DFT results

Within HSEsol, CsIF6 in R-3m, No. 166 is found to have an optical absorption threshold at 10 per micron of 5.156 eV, a spectral reflectance at 589 nm of 5.778 %, a refractive index at a wavelength of 589 nm of 1.633, an imaginary part of the refractive index at 589 nm of 0.000, a refractive index at a wavelength of 193 nm of 1.085 and an imaginary part of the refractive index at 193 nm of 0.000.
Within DFT-PBEsol, Rb2KCu3Sb2 in R-3m, No. 166 is found to have an optical absorption threshold at 10 per micron of 1.683 eV, a spectral reflectance at 589 nm of 41.37 %, a refractive index at a wavelength of 589 nm of 3.916, an imaginary part of the refractive index at 589 nm of 1.596, a refractive index at a wavelength of 193 nm of 0.941 and an imaginary part of the refractive index at 193 nm of 1.562.
Within HSE12s, cubic inverse perovskite Ca3GeO ((001)-plane biaxial strain: +2%) is found to have an optical absorption threshold at 10 per micron of 1.198 eV, a spectral reflectance at 589 nm of 34.70 %, a refractive index at a wavelength of 589 nm of 3.368, an imaginary part of the refractive index at 589 nm of 1.245, a refractive index at a wavelength of 193 nm of 1.172 and an imaginary part of the refractive index at 193 nm of 1.452.
Within DFT-PBEsol, Na2HF in P4/mmm, No. 123 is found to have an optical absorption threshold at 10 per micron of 4.949 eV, a spectral reflectance at 589 nm of 5.219 %, a refractive index at a wavelength of 589 nm of 1.592, an imaginary part of the refractive index at 589 nm of 0.000, a refractive index at a wavelength of 193 nm of 1.665 and an imaginary part of the refractive index at 193 nm of 1.335.
Sr3MoO6 in C2/m was studied in mBJ, where its optical absorption threshold at 10 per micron equals 3.761 eV, its spectral reflectance at 589 nm equals 12.97 %, its refractive index at a wavelength of 589 nm equals 2.126, its imaginary part of the refractive index at 589 nm equals 0.000, its refractive index at a wavelength of 193 nm equals 1.674 and its imaginary part of the refractive index at 193 nm equals 0.003.
Sc2PbZrO6 in R3, No. 146 was studied in mTASK, where its optical absorption threshold at 10 per micron equals 5.025 eV, its spectral reflectance at 589 nm equals 12.57 %, its refractive index at a wavelength of 589 nm equals 2.098, its imaginary part of the refractive index at 589 nm equals 0.000, its refractive index at a wavelength of 193 nm equals 2.961 and its imaginary part of the refractive index at 193 nm equals 0.794.
CuCNTe in P6_3mc, No. 186 was studied in LAK, where its optical absorption threshold at 10 per micron equals 3.085 eV, its spectral reflectance at 589 nm equals 18.21 %, its refractive index at a wavelength of 589 nm equals 2.466, its imaginary part of the refractive index at 589 nm equals 0.216, its refractive index at a wavelength of 193 nm equals 1.848 and its imaginary part of the refractive index at 193 nm equals 1.242.
Within WC, rhombohedral AgBiSe2 in R-3m, No. 166 (pressure: 6 GPa) is found to have an optical absorption threshold at 10 per micron of 1.268 eV, a spectral reflectance at 589 nm of 66.89 %, a refractive index at a wavelength of 589 nm of 6.290, an imaginary part of the refractive index at 589 nm of 4.780, a refractive index at a wavelength of 193 nm of 1.120 and an imaginary part of the refractive index at 193 nm of 1.493.
Within DFT-PBEsol, La2MoO6 in I-42m, No. 121 (pressure: 6 GPa) is found to have an optical absorption threshold at 10 per micron of 4.095 eV, a spectral reflectance at 589 nm of 15.78 %, a refractive index at a wavelength of 589 nm of 2.318, an imaginary part of the refractive index at 589 nm of 0.000, a refractive index at a wavelength of 193 nm of 2.219 and an imaginary part of the refractive index at 193 nm of 1.427.
In2TaNbO8 in P2, No. 3 was studied in DD-RSH-CAM, where its optical absorption threshold at 10 per micron equals 6.405 eV, its spectral reflectance at 589 nm equals 11.40 %, its refractive index at a wavelength of 589 nm equals 2.019, its imaginary part of the refractive index at 589 nm equals 0.000, its refractive index at a wavelength of 193 nm equals 2.836 and its imaginary part of the refractive index at 193 nm equals 0.158.
In the lab, Xe (solid, Fm-3m) at ambient pressure shows a refractive index of 1.49 (40 K). Within QSGW, Xe in Im-3m, No. 229 (pressure: 1 GPa) is found to have an optical absorption threshold at 10 per micron of 10.42 eV, a spectral reflectance at 589 nm of 4.292 %, a refractive index at a wavelength of 589 nm of 1.523, an imaginary part of the refractive index at 589 nm of 0.000, a refractive index at a wavelength of 193 nm of 1.630 and an imaginary part of the refractive index at 193 nm of 0.000.
BaSr4SnS6 in C2/m was studied in DFT-r2SCAN, where its optical absorption threshold at 10 per micron equals 3.283 eV, its spectral reflectance at 589 nm equals 19.01 %, its refractive index at a wavelength of 589 nm equals 2.546, its imaginary part of the refractive index at 589 nm equals 0.000, its refractive index at a wavelength of 193 nm equals 1.950 and its imaginary part of the refractive index at 193 nm equals 1.196.